Task: estimate the DFT (r2SCAN) result for the point defect Au<sub>i</sub> in NbB<sub>2</sub> (niobium diboride) (P6/mmm) (remark: not checked against measurements; the ideal crystal is unstable in this method; it pushes an atom of B off its site).
Answer: solution energy of Au relative to bulk Au 8.96 eV

Task: estimate the RPBE on r²SCAN geometries result for an Ta atom dissolved interstitially in amorphous Ta<sub>50</sub>Si<sub>20</sub>N<sub>30</sub> (relaxed from the largest voids, mean over sites) (remark: not checked against measurements; a learned potential made the glass; an estimate, as the glass settled further at some sites).
Answer: solution energy relative to bulk Ta 0.20 eV